{"formula": "alpha-quartz silica", "case": "complex formed by S replacing O and Hf replacing Si (S_{O}–Hf_{Si}), charge +3, spin 1/2, about C1 symmetry, nucleus: O with 1 S at 1.58 Å and 1 Si at 1.74 Å, 1.58 Å from the atom with the most spin", "xc": "r²SCAN on HSE06 geometries", "¹⁷O quadrupolar coupling constant CQ [MHz]": -9.61, "∫(ρ↑ − ρ↓) dV over the atom's Voronoi cell [electrons]": 0.175}
{"formula": "In-Ga-Zn oxide (amorphous, 1:2:1 metal atomic ratio)", "case": "O atom (bonded to 1 Ga and 2 Zn; 2.76 Å from the defect) at an O vacancy holding one H (charge -1; as H on metal; the missing O was bonded to 1 In, 1 Ga and 1 Zn; nearest metals Zn at 1.7 Å, Ga at 1.9 Å, In at 2.6 Å, Ga at 3.0 Å and Ga at 3.4 Å)", "xc": "HSE06 on r²SCAN geometries", "remark": "such values missed their lab check; a learned potential made the glass; it may ionize in a larger cell; metals trap two of the electrons, and in HSE06 such forms are almost never as stable as charge +1", "C_Q(¹⁷O) [MHz]": 5.57}
{"formula": "anatase (titanium dioxide)", "case": "Mn replacing Ti (Mn_{Ti}), total spin moment of 3 μB in the 0 charge state and 4 μB in the -1 charge state", "xc": "HSE06 + one-dimensional multiphonon theory", "remark": "other routes probably dominate; such values missed their lab check badly, and real capture can be far faster", "direct multiphonon electron capture cross-section at 300 K, charge state 0 [cm²]": 1.1e-19, "direct multiphonon electron capture cross-section at 150 K, charge state 0 [cm²]": 1.5e-19, "direct multiphonon electron capture cross-section at 450 K, charge state 0 [cm²]": 8.7e-20, "electron capture coefficient Cn at 300 K by direct multiphonon capture, initial charge state 0 [cm³/s]": 1.3e-12, "local Arrhenius activation energy of the electron-capture cross-section σn at about 300 K, trap charge 0 before capture [eV]": -0.01}
{"formula": "ferroelectric Pca2_1 Hf0.5Zr0.5O2(001) film sandwiched between Ti-terminated TiN(111) electrodes under short-circuit conditions", "case": "8 cation planes thick, ordered alloy, rock-salt TiN strained to fit the film, single domain, polarization counted from cubic fluorite, with Sn in place of all the outermost cations at its top interface, polarized toward the top interface, planes counted from the interface that the polarization points away from", "xc": "r²SCAN+rVV10", "remark": "not checked against measurements; an interface reacted", "out-of-plane polar cation–anion displacement in cation layer 2 [Å]": 0.31, "out-of-plane polar cation–anion displacement in cation layer 3 [Å]": 0.32, "out-of-plane polar cation–anion displacement in cation layer 4 [Å]": 0.32, "out-of-plane polar cation–anion displacement in cation layer 5 [Å]": 0.33, "out-of-plane polar cation–anion displacement in cation layer 6 [Å]": 0.33, "out-of-plane polar cation–anion displacement in cation layer 7 [Å]": 0.33}
{"formula": "a bilayer of SnSSe (S-Sn-Se from the bottom) in AbC BcA stacking", "case": "sites lettered from the bottom, anions in capitals", "xc": "HSE06-D3(BJ) on r²SCAN+rVV10 geometries", "remark": "not checked against measurements", "dipole potential step (upper vacuum relative to lower vacuum) [mV]": 614.7}
{"formula": "monoclinic Al7BN8", "sg": "Cm", "case": "Ba replacing Al (Ba_{Al}), atomically ordered alloy, substitution at the 4b Wyckoff site, 4 neighbouring N atoms, average site–N distance 1.90 Å", "xc": "HSE06", "remark": "a lower state may be missing; not checked against measurements", "zero-phonon line energy E_ZPL for capture of an electron by the defect with charge 0 [eV]": 3.57, "dFC (electron capture, initial charge state 0) [eV]": 0.77, "mean energy of the phonons coupled to electron capture by a center of charge 0 [meV]": 77, "Huang–Rhys factor S (lower bound, electron capture, q = 0)": 10.0, "classical barrier for nonradiative electron capture in the 0 charge state [eV]": 2.54, "photoluminescence peak energy for radiative recombination of a conduction-band electron with the defect in charge state 0 [eV]": 2.80}
{"formula": "O2(ads) on Rh(111) (1.9 CH3C5H4/nm² preadsorbed)", "case": "1.57 nm² of surface per periodic cell", "xc": "rev-vdW-DF2", "shortest adsorbate-to-substrate O–Rh bond distance [Å]": 1.98, "oxygen–oxygen bond length in the adsorbate [Å]": 1.45}
{"formula": "bare m-HfO2(001) + 11.4 HBr(ads)/nm² in a rearranged geometry", "case": "simulation cell with a 1.05 nm² cross-section parallel to the surface", "xc": "r²SCAN+rVV10", "remark": "a rebuilt layer, which a real surface needn't reach; from a provisional projection", "baseline mean ICOHP per surviving O–Hf back bond, prior to modification, surface O that goes on to bond 1 added H [eV]": -5.83, "final-state average ICOHP of the unbroken back bonds to Hf of surface O atoms having 1 added H neighbours [eV]": -4.49}